DFT results

r2SCAN gives an extra F atom in amorphous Ir45Ta55 (mean over cells, without zero-point energy) (remark: not checked against measurements; a site's energy may be too low, if the glass itself settled; a most stable site has a host atom moved to another place, and a lower one may have been missed; the search's rougher settings may have chosen the wrong site or path; an unconverged hop may be higher; for H in metallic glasses such barriers are mostly above the measured ones; a learned potential made the glass) an activation energy for diffusion of 2.33 eV.